tetragonal YMn₂Al₂C (P4/mmm), C-site N (NC), 1 in 4 by r2SCAN meta-GGA -> substitution energy -0.52 eV